First-principles data

HSE06 hybrid DFT run on cubic AlAs, Ru on the Al site (remark: less sure for a partly filled d or f shell; a charge may not be stable) finished: trap level E_t − E_v (−/2−) = 2.07 eV, trap depth E_c − E_t (−/2−) = 0.02 eV